Computed values

With PET-OMat-S+D3(BJ) (machine-learned potential), we obtain for Ga2SeS in P-6m2, no. 187 an elastic stiffness c44 of 8.97 GPa. Calculations on Sn4Si in R-3m, no. 166 with PET-OMat-S (machine-learned potential) yield an elastic stiffness c44 of 20.34 GPa, a Poisson's ratio (Hill) of 0.253, an estimated Vickers hardness (empirical correlation) of 3.467 GPa, an isotropic aggregate V_P of 3.713 km s⁻¹, a polycrystalline shear wave velocity of 2.137 km s⁻¹ and a Debye temperature from elastic constants of 219.8 K. With PET-OMat-S+D3(BJ) (machine-learned potential), we obtain for TiSiC2 in P3m1, no. 156 an elastic stiffness c44 of 42.70 GPa, a Poisson's ratio (Hill) of 0.317, an isotropic aggregate V_P of 8.926 km s⁻¹, a polycrystalline shear wave velocity of 4.621 km s⁻¹ and a Debye temperature from elastic constants of 680.8 K. With SevenNet-l3i5+D3(BJ) (machine-learned potential), we obtain for Cd3Be3SSe5 in P3m1, no. 156 an elastic stiffness c44 of 5.39 GPa, a Poisson's ratio (Hill) of 0.397, an isotropic aggregate V_P of 3.869 km s⁻¹, a polycrystalline shear wave velocity of 1.601 km s⁻¹ and a Debye temperature from elastic constants of 193.2 K. With PET-MAD-S 1.6 (machine-learned potential), we obtain for WSiC2 in P3m1, no. 156 an elastic stiffness c44 of 43.19 GPa, a Poisson's ratio (Hill) of 0.346, an isotropic aggregate V_P of 6.360 km s⁻¹, a polycrystalline shear wave velocity of 3.087 km s⁻¹ and a Debye temperature from elastic constants of 458.7 K. Calculations on AuCdSn2 in P-3m1, no. 164 with PET-OMat-S (machine-learned potential) yield an elastic stiffness c44 of 7.31 GPa, a Poisson's ratio (Hill) of 0.383, an isotropic aggregate V_P of 2.534 km s⁻¹, a polycrystalline shear wave velocity of 1.103 km s⁻¹ and a Debye temperature from elastic constants of 124.2 K. Calculations on HgBeS2 in P63mc with PET-OMAD-S (machine-learned potential) yield an elastic stiffness c44 of 30.01 GPa, a Poisson's ratio (Hill) of 0.310, an isotropic aggregate V_P of 4.263 km s⁻¹, a polycrystalline shear wave velocity of 2.238 km s⁻¹ and a Debye temperature from elastic constants of 278.8 K. Measurements on W (Im-3m) find a C44 of 151 GPa (bcc, single crystal, 298 K), a Poisson's ratio of 0.28 (bulk), a longitudinal speed of sound of 5320 m/s (bcc), a transverse speed of sound of 2887 m/s (293 K) and a Debye temperature of 315 K (average value). Calculations on W in Im-3m with rev-vdW-DF2 yield an elastic stiffness c44 of 141.7 GPa, a Poisson's ratio (Hill) of 0.297, an isotropic aggregate V_P of 5.207 km s⁻¹, a polycrystalline shear wave velocity of 2.798 km s⁻¹ and a Debye temperature from elastic constants of 370.5 K. Calculations on CoNiCuAl in I-4m2, no. 119 with SevenNet-l3i5 (machine-learned potential) yield an elastic stiffness c44 of 98.75 GPa, a Poisson's ratio (Hill) of 0.354, an isotropic aggregate V_P of 6.128 km s⁻¹, a polycrystalline shear wave velocity of 2.916 km s⁻¹ and a Debye temperature from elastic constants of 431.8 K. Calculations on Pb2SSe in P3m1, no. 156 with DFT (PBEsol) yield an elastic stiffness c44 of 11.99 GPa. With MACE-MPA-0 (machine-learned potential), we obtain for KBa3Ru2O9 in P63/mmc an elastic stiffness c44 of 26.49 GPa, a Poisson's ratio (Hill) of 0.292, an isotropic aggregate V_P of 4.507 km s⁻¹, a polycrystalline shear wave velocity of 2.444 km s⁻¹ and a Debye temperature from elastic constants of 311.1 K. With SevenNet-l3i5+D3(BJ) (machine-learned potential), we obtain for BaMgSeTe in R3m, no. 160 an elastic stiffness c44 of 21.73 GPa.